Q: What does SCC-DFTB+LJ (tight binding) give for triclinic C18H12N4 (P-1, triclinic) (remark: doubtful)?
A: The electron effective mass is 6.25 electron masses.

Task: estimate the rev-vdW-DF2 result for rhombohedral BaIn2O4 (R-3m, rhombohedral) (using the BaBi2O4 cell parameters).
Answer: electron effective mass 0.32 electron masses